compound & space group & functional & result \\
\hline
Bi$_{3}$YS$_{6}$ & P2$_{1}$/m & r2SCAN+rVV10 & mean net atomic charge of Y from Bader analysis 2.04 e; mean net atomic charge of Bi from Bader analysis 1.36 e; mean net atomic charge of S from Bader analysis -1.02 e \\
Al$_{8}$Ca$_{3}$ & Immm & r²SCAN & mean net atomic charge of Ca from Bader analysis 1.35 e; mean net atomic charge of Al from Bader analysis -0.51 e \\
Cu$_{3}$Mg$_{9}$Y & C2/m & r²SCAN & mean net atomic charge of Y from Bader analysis 1.32 e; mean net atomic charge of Mg from Bader analysis 1.10 e; mean net atomic charge of Cu from Bader analysis -3.73 e \\
Y$_{6}$Ge$_{2}$SbS$_{3}$ & C2/m & r²SCAN & mean net atomic charge of Y from Bader analysis 1.77 e; mean net atomic charge of Ge from Bader analysis -2.08 e; mean net atomic charge of Sb from Bader analysis -1.76 e; mean net atomic charge of S from Bader analysis -1.56 e \\
Rh$_{6}$ScSi$_{4}$ & P$\bar{6}$m2 & r²SCAN & mean net atomic charge of Sc from Bader analysis 1.71 e; mean net atomic charge of Rh from Bader analysis -0.80 e; mean net atomic charge of Si from Bader analysis 0.77 e \\
VScSi & P4/nmm & r²SCAN & mean net atomic charge of Sc from Bader analysis 1.48 e; mean net atomic charge of V from Bader analysis 0.54 e; mean net atomic charge of Si from Bader analysis -2.02 e \\
Cr$_{13}$V$_{2}$ & P$\bar{1}$ & r²SCAN & mean net atomic charge of V from Bader analysis 0.46 e; mean net atomic charge of Cr from Bader analysis -0.07 e \\
C16H20N10O8Zn & P-1 & r2SCAN+rVV10 & mean net atomic charge of Zn from Bader analysis 1.40 e; mean net atomic charge of C from Bader analysis 0.53 e; mean net atomic charge of O from Bader analysis -1.27 e; mean net atomic charge of N from Bader analysis -0.61 e; mean net atomic charge of H from Bader analysis 0.32 e \\
W$_{2}$GaLiO$_{8}$ & P2/c & r²SCAN & mean net atomic charge of Li from Bader analysis 0.92 e; mean net atomic charge of Ga from Bader analysis 2.06 e; mean net atomic charge of W from Bader analysis 3.11 e; mean net atomic charge of O from Bader analysis -1.15 e \\
CsTl2AgI4 & Cmcm & r2SCAN+rVV10 & mean net atomic charge of Cs from Bader analysis 0.83 e; mean net atomic charge of Tl from Bader analysis 0.59 e; mean net atomic charge of Ag from Bader analysis 0.32 e; mean net atomic charge of I from Bader analysis -0.58 e \\
Ru$_{6}$TaSc$_{5}$ & Cmmm & r²SCAN & mean net atomic charge of Sc from Bader analysis 1.49 e; mean net atomic charge of Ta from Bader analysis 1.16 e; mean net atomic charge of Ru from Bader analysis -1.44 e \\
C15H17ClO & P21 & r2SCAN+rVV10 & mean net atomic charge of C from Bader analysis 0.06 e; mean net atomic charge of H from Bader analysis 0.03 e; mean net atomic charge of O from Bader analysis -1.21 e; mean net atomic charge of Cl from Bader analysis -0.26 e \\
Sc$_{6}$Sb$_{2}$P & P$\bar{6}$2m & r²SCAN & mean net atomic charge of Sc from Bader analysis 1.20 e; mean net atomic charge of Sb from Bader analysis -2.28 e; mean net atomic charge of P from Bader analysis -2.63 e \\
MgTiIn2 & P4/mmm & r²SCAN & mean net atomic charge of Mg from Bader analysis 1.48 e; mean net atomic charge of Ti from Bader analysis 0.85 e; mean net atomic charge of In from Bader analysis -1.16 e \\
ZrCo$_{2}$Ge & Fm$\bar{3}$m & r²SCAN & mean net atomic charge of Co from Bader analysis -0.48 e; mean net atomic charge of Zr from Bader analysis 1.45 e; mean net atomic charge of Ge from Bader analysis -0.50 e \\
IrCu2Ga8 & C2/m & r²SCAN & mean net atomic charge of Ir from Bader analysis -1.33 e; mean net atomic charge of Cu from Bader analysis -0.14 e; mean net atomic charge of Ga from Bader analysis 0.20 e \\
Rh2MnIn & P4/mmm & r²SCAN & mean net atomic charge of Rh from Bader analysis -0.75 e; mean net atomic charge of Mn from Bader analysis 0.84 e; mean net atomic charge of In from Bader analysis 0.65 e \\
YSc3Al8 & R3m & r²SCAN & mean net atomic charge of Y from Bader analysis 1.37 e; mean net atomic charge of Sc from Bader analysis 1.36 e; mean net atomic charge of Al from Bader analysis -0.68 e \\
GaRb$_{2}$Sb$_{2}$ & Pnma & r2SCAN+rVV10 & mean net atomic charge of Rb from Bader analysis 0.76 e; mean net atomic charge of Ga from Bader analysis 0.09 e; mean net atomic charge of Sb from Bader analysis -0.80 e \\
InYLi$_{2}$ & Fm$\bar{3}$m & r²SCAN & mean net atomic charge of Li from Bader analysis 0.82 e; mean net atomic charge of Y from Bader analysis 1.26 e; mean net atomic charge of In from Bader analysis -2.91 e \\
KNaAs2O6 & C2/c & r²SCAN & mean net atomic charge of K from Bader analysis 0.87 e; mean net atomic charge of Na from Bader analysis 0.91 e; mean net atomic charge of As from Bader analysis 2.77 e; mean net atomic charge of O from Bader analysis -1.22 e \\
In$_{7}$Mg$_{12}$La$_{2}$ & P$\bar{3}$ & r²SCAN & mean net atomic charge of La from Bader analysis 1.39 e; mean net atomic charge of Mg from Bader analysis 1.38 e; mean net atomic charge of In from Bader analysis -2.76 e \\
RbLiNpS3 & Cmcm & r2SCAN+rVV10 & mean net atomic charge of Rb from Bader analysis 0.83 e; mean net atomic charge of Li from Bader analysis 0.87 e; mean net atomic charge of Np from Bader analysis 2.04 e; mean net atomic charge of S from Bader analysis -1.24 e \\
K3SiPo3 & C2/m & r2SCAN+rVV10 & mean net atomic charge of K from Bader analysis 0.78 e; mean net atomic charge of Si from Bader analysis 0.39 e; mean net atomic charge of Po from Bader analysis -0.91 e \\
iodine dioxide (IO$_{2}$) & P2$_{1}$/c & r2SCAN+rVV10 & mean net atomic charge of I from Bader analysis 2.17 e; mean net atomic charge of O from Bader analysis -1.09 e \\
ZnNiY$_{3}$ & Fmmm & r²SCAN & mean net atomic charge of Y from Bader analysis 1.27 e; mean net atomic charge of Ni from Bader analysis -2.18 e; mean net atomic charge of Zn from Bader analysis -1.62 e \\
Fe3Pd12Au & P4/mmm & r²SCAN & mean net atomic charge of Fe from Bader analysis 0.85 e; mean net atomic charge of Pd from Bader analysis -0.20 e; mean net atomic charge of Au from Bader analysis -0.19 e \\
Pt$_{4}$MoV & P4/mmm & r²SCAN & mean net atomic charge of V from Bader analysis 1.21 e; mean net atomic charge of Mo from Bader analysis 0.97 e; mean net atomic charge of Pt from Bader analysis -0.55 e \\
Ni$_{12}$B$_{5}$As & Immm & r²SCAN & mean net atomic charge of Ni from Bader analysis 0.11 e; mean net atomic charge of B from Bader analysis -0.19 e; mean net atomic charge of As from Bader analysis -0.37 e \\
Cu$_{12}$Pd$_{3}$Ni & P4/mmm & r²SCAN & mean net atomic charge of Ni from Bader analysis -0.07 e; mean net atomic charge of Pd from Bader analysis -0.40 e; mean net atomic charge of Cu from Bader analysis 0.11 e \\
Pd$_{8}$ScTe$_{2}$ & Immm & r²SCAN & mean net atomic charge of Sc from Bader analysis 1.68 e; mean net atomic charge of Pd from Bader analysis -0.28 e; mean net atomic charge of Te from Bader analysis 0.27 e \\
BaRb$_{6}$Cl$_{8}$ & Fm$\bar{3}$m & r2SCAN+rVV10 & mean net atomic charge of Rb from Bader analysis 0.86 e; mean net atomic charge of Ba from Bader analysis 1.58 e; mean net atomic charge of Cl from Bader analysis -0.84 e \\